Simulation summary

DFT (r2SCAN) predicts that N substituting for C (next to 3 Mo and 1 Si) in MoSiC2 (P63mc) (1 in 16) has a unit-cell parameter a of 3.097 Å, a lattice parameter c of 11.14 Å, a ⟨d_NN⟩ (dopant site, 4-fold coordination) of 1.995 Å and a ΔV/V (per-atom volumes) of -0.623 %.
DFT (PBE) predicts that Al4As3Sb (R3m, #160) has a unit-cell parameter a of 4.141 Å and a lattice parameter c of 40.64 Å.
DFT (PBE) gives the (001) surface of LuN (Fm-3m) (9.4 Å film) an E_vac − E_F of 2.77 eV.
DFT-LDA predicts that the (110) surface plane of zinc blende indium monophosphide (F-43m, #216) (film thickness 10.5 Å) has an ionization potential of 5.36 eV. When the (110) surface of InP (F-43m) is measured, the ionisation energy is 5.69 eV ((110) face, photothreshold).
DFT-LDA gives the (110) surface of rock-salt NaBr (Fm-3m) (12.6 Å film) an ionization potential of 6.17 eV.
HSE06@PBE gives substitutional P on the S site (site 1 of 2) in lithium bisulfide (LiHS) (Pmc21, #26) (1/8 substitution) a calculated largest energy gap near the Fermi level of 2.151 eV, a calculated electronic gap between occupied and empty levels of 1.557 eV, a M_tot per cell of 1 μB and a highest spin moment of any atom of 0.289 μB.
PET-OMat-S (machine-learned potential) predicts that the (10-10) surface plane of NiPdSi (P-62m, #189) (film thickness 10.6 Å) has a surface energy γ of 1.67 J m-2.
DFT (PBEsol) gives a (110) film of CaLaCd2 (about 11 Å thick) a N(E) within ~0.2 eV of E_F of 0.783 states/eV per atom.
hybrid DFT (HSE06) predicts that a neutral vacant Sb site in In3As2Sb (P3m1, #156) (24-atom supercell) (remark: doubtful: the moment doesn't fit the electron count, so bands are partly filled on this k-mesh) has a M_tot per cell of 0.523 μB and a highest spin moment of any atom of 0.054 μB.
DFT (PBE) gives a neutral Pt-on-Pd antisite in PdPt2 (P-3m1, #164) (supercell of 27 atoms, under palladium-rich conditions) a ΔE_f of 0.08 eV.
DFT (PBEsol) predicts that the (100) surface of SnSiO4 (Pmn21) (8.9 Å film) has an ionization potential of 6.41 eV.
DFT (PBEsol) predicts that the (10-10) surface plane of NiCo2Si6 (P-3m1, #164) (film thickness 13.0 Å) has a calculated E_gap of 0.00 eV.